First-principles data

| crystal | symmetry | case | functional | remark | highest zone-center phonon frequency [cm⁻¹] |
|---|---|---|---|---|---|
| Ag3 Hf2 Ti1 Zr6 | Cmmm | +3% (001) biaxial strain, out-of-plane dimension fixed | r2SCAN meta-GGA | without LO-TO splitting | 189 |
| C1 Hf3 Pb1 | Cmcm | - | MACE-MPA-0 (machine-learned potential) | without LO-TO splitting | 413 |
| Cs1 H1 S1 | P21/m | - | AM05 | without LO-TO splitting | 2595 |
| L12 ZrAl3 | - | - | DFT (PBEsol) | without LO-TO splitting | 329 |